With DFT (r2SCAN), we obtain for tetragonal BaTiCuAs2 in I-4m2, no. 119 a density of electronic states at εF of 0.59 per eV per atom.
Calculations on tetragonal WMnNi6 in P4/mmm, no. 123 with DFT (r2SCAN) yield a density of electronic states at εF of 0.28 per eV per atom.
With DFT (r2SCAN), we obtain for orthorhombic MnAu2Zn3 in Cmmm, no. 65 a density of electronic states at εF of 0.28 per eV per atom.
With r2SCAN+rVV10, we obtain for monoclinic RbZrP2Se7 in C2, no. 5 a density of electronic states at εF of 0.092 per eV per atom.
With DFT (r2SCAN), we obtain for tetragonal Ca2NiIrN2 in P42/mnm, no. 136 a density of electronic states at εF of 0.38 per eV per atom.
With DFT (r2SCAN), we obtain for tetragonal Ba2ZnGa4Ge3 in P-4m2, no. 115 a density of electronic states at εF of 0.26 per eV per atom.
Calculations on tetragonal Ca2La2Ru in P4/mmm, no. 123 with DFT (r2SCAN) yield a density of electronic states at εF of 0.74 per eV per atom.
Calculations on SrAg2Au in Cmcm with DFT (r2SCAN) yield a density of electronic states at εF of 0.31 per eV per atom.
Calculations on NbV4N2 in C2/m with DFT (r2SCAN) yield a density of electronic states at εF of 0.69 per eV per atom.
With DFT (r2SCAN), we obtain for tetragonal Sr2MgAu4Si3 in P-4m2, no. 115 a density of electronic states at εF of 0.42 per eV per atom.
Calculations on orthorhombic Ba3Nb16O23 in Cmmm, no. 65 with DFT (r2SCAN) yield a density of electronic states at εF of 0.17 per eV per atom.
Calculations on tetragonal ScNiPtZn in I-4m2, no. 119 with DFT (r2SCAN) yield a density of electronic states at εF of 0.33 per eV per atom.
With DFT (r2SCAN), we obtain for orthorhombic SrCaPd2Al4 in Amm2, no. 38 a density of electronic states at εF of 0.41 per eV per atom.
With DFT (r2SCAN), we obtain for tetragonal Y2Pt4AgAl3 in P-4m2, no. 115 a density of electronic states at εF of 0.45 per eV per atom.
Calculations on LiEuAsS3 in P21/c with DFT (r2SCAN) yield a density of electronic states at εF of 0.18 per eV per atom.
Calculations on tetragonal La4CoZn3 in P4/mmm, no. 123 with DFT (r2SCAN) yield a density of electronic states at εF of 0.80 per eV per atom.
With DFT (r2SCAN), we obtain for monoclinic Y3RhCu3 in C2/m, no. 12 a density of electronic states at εF of 0.61 per eV per atom.
Calculations on orthorhombic Y4Ni3Si in Pmm2, no. 25 with DFT (r2SCAN) yield a density of electronic states at εF of 0.69 per eV per atom.
With DFT (r2SCAN), we obtain for tetragonal Fe2NiPt3 in P4/mmm, no. 123 a density of electronic states at εF of 0.93 per eV per atom.
Calculations on hexagonal Mg2PdGa in P63/mmc, no. 194 with DFT (r2SCAN) yield a density of electronic states at εF of 0.27 per eV per atom.
With DFT (r2SCAN), we obtain for orthorhombic Ca3Mg4Si4 in Immm, no. 71 a density of electronic states at εF of 0.11 per eV per atom.
Calculations on AgTi2Te4 in P2/m with r2SCAN+rVV10 yield a density of electronic states at εF of 0.51 per eV per atom.
Calculations on monoclinic Sc3ZrIn in C2/m, no. 12 with DFT (r2SCAN) yield a density of electronic states at εF of 0.79 per eV per atom.
With DFT (r2SCAN), we obtain for Mg14MnSb in P-6m2 a density of electronic states at εF of 0.40 per eV per atom.
Calculations on trigonal Ta10Ga6N in P-31m, no. 162 with DFT (r2SCAN) yield a density of electronic states at εF of 0.31 per eV per atom.
With DFT (r2SCAN), we obtain for tetragonal Sr2Au4In3Bi in P-4m2, no. 115 a density of electronic states at εF of 0.45 per eV per atom.
With DFT (r2SCAN), we obtain for tetragonal Mg2Pd2In in P4/mbm, no. 127 a density of electronic states at εF of 0.38 per eV per atom.
With DFT (r2SCAN), we obtain for orthorhombic LaIn4 in Imma, no. 74 a density of electronic states at εF of 0.43 per eV per atom.
Calculations on tetragonal VRuRh2 in P4/mmm, no. 123 with DFT (r2SCAN) yield a density of electronic states at εF of 0.80 per eV per atom.
With DFT (r2SCAN), we obtain for tetragonal TaNi15Ge4 in P4/mmm, no. 123 a density of electronic states at εF of 0.21 per eV per atom.
With DFT (r2SCAN), we obtain for orthorhombic CaPdCd2 in Pnma, no. 62 a density of electronic states at εF of 0.48 per eV per atom.
With DFT (r2SCAN), we obtain for orthorhombic Ca5PdAg2 in Pbam, no. 55 a density of electronic states at εF of 0.55 per eV per atom.